## cubic Cu3Sc(100) slab [#221]
the study of adsorption in HSE06 (starting from r2SCAN's structures) results
HSE06 adsorption energy of S: -2.973 eV